First-principles data

When vacancy-mediated silicon diffusion in Al3Ru2 (#139) (on Al's site, paired with a vacancy of Al) is calculated with DFT (r2SCAN), the net atomic charge of Si from Bader analysis, lowest-energy state is 0.07 e, the Si magnetic moment in the lowest-energy configuration is 0 μ_B, the ΔV_rel (ground state) is -8.5 Å^3, the shortest Si-Ru distance in the lowest-energy state is 2.41 Å and the shortest Si-Al distance in the lowest-energy state is 2.67 Å. When Lu_Hf-Cu_i in monoclinic HfO2 (charge +2, atom: Lu with 7 O at 2.14 to 2.31 Å, part of the defect) is calculated with HSE06 ΔSCF on r2SCAN geometries (remark: such values missed their lab check, which had only other elements), the Lu 4d XPS chemical shift vs. Lu on the Hf site (q = -1) is 0.90 eV. When interstitial O near the interface of Al2O3 on Al0.25Ga0.75N(0001) (0.9 Å into the amorphous Al2O3 from interface 1, the Ga face, (0001), of Al0.25Ga0.75N against Al2O3, bonded to 3 Al at charge +1, bonded to 3 Al at charge -2) is calculated with hybrid DFT (HSE06) (remark: one site in one model; the defect moves or rebonds away from this site; its depth differs with its charge; this method missed its lab check), the isotropic N-14 hyperfine coupling constant of the atom with the largest spin density, charge state +1 is 36.2 MHz. When a Zn atom (bonded to 5 O; 3.78 Å from the defect) (the higher in coupling of 2 such) at an O vacancy with one H 2.8 Å away (charge -1; as H on metal; the missing O was bonded to 2 In, 1 Ga and 1 Zn; the metals nearest to the vacant site are In at 1.5 Å, In at 2.1 Å, Zn at 2.2 Å, Ga at 2.2 Å and Ga at 3.4 Å) in amorphous In-Ga-Zn oxide (In:Ga:Zn = 3:1:2) is calculated with HSE06 on r2SCAN geometries (remark: such values missed their lab check; a learned potential made the glass; metals trap two of the electrons, and in HSE06 such forms are almost never as stable as charge +1), the nuclear quadrupole coupling constant C_Q of ⁶⁷Zn is -24.8 MHz. When a C atom (in C11H10Co2O5; bonded to O and Co, and to Pt of the surface; one of 3 alike) of the adsorbed product of the step CCTBA → CO* + C11H10Co2O5* (CCTBA dissociates at its Co-C bond) on clean (111) surface of platinum (coverage 0.94 per nm²) is calculated with PBEsol ΔSCF on r2SCAN+rVV10 geometries (remark: not checked against measurements; the program warned about the relaxation's electronic state; the product may have lower forms), the core-level C 1s binding-energy shift (relative to C bonded to O and Co in gaseous CCTBA, a mean over 6 such atoms, after adding the adsorbate-free surface's work function) is -1.54 eV. When dissolved Sb in AuAl2 (Fm-3m) (rich limits set by the pure elements or spontaneous vacancies, ignoring other compounds) is calculated with optB86b-vdW on r2SCAN geometries (remark: the same calculation in r2SCAN missed its lab check), the equilibrium activation energy Q for diffusion via Al vacancies in the Au-rich limit, measured from its lowest-energy site is 1.51 eV and the equilibrium activation energy for diffusion by the Al vacancy mechanism, relative to its most stable site (Al-rich limit) is 2.78 eV. When the gas-phase reaction CoCp(CO)2 + SiF(OSiH3)3 → CoF(CO)2 + Si(OSiH3)3(cyclo[CHCHCHCHCH]) (second reactant: a molecular model of a fluoride; surface modeled: silica) is calculated with ωB97X-D3(BJ), the d(Co-C) for the reacting bond of reactant 1 is 2.06 Å, the Mayer bond order of the reacting Co-C bond in the first reactant is 2.08, the q(Co) (Hirshfeld, reactant 1) is 0.00 e, the reacting Si-F bond distance in reactant 2 is 1.58 Å, the Mayer bond order of the reacting Si-F bond in the second reactant is 1.22 and the partial atomic charge (Hirshfeld) on the reacting silicon of the second reactant is 0.63 e. When the gas-phase oxidative addition Mo(CH2CHCH2)Cp(CO) + CH4 → MoH(CH2CHCH2)(CH3)Cp(CO) is calculated with transition-state theory with Eckart tunneling on ωB97M-V//ωB97X-D3(BJ) (remark: this method missed its lab check on rates; may be far slower at low pressure), the log10(k∞/k_coll) at 100 °C is -10.6, the log10(k∞/k_coll) at 200 °C is -9.3, the log10(k∞/k_coll) at 300 °C is -8.4 and the log10(k∞/k_coll) at 400 °C is -7.8.